DFT results

At the RS-DDH level, Rb$_{2}$LiAuH$_{6}$ (space group I4/mmm) (-0.5% uniaxial strain along [100]) shows a computed bandgap energy of 4.4 eV.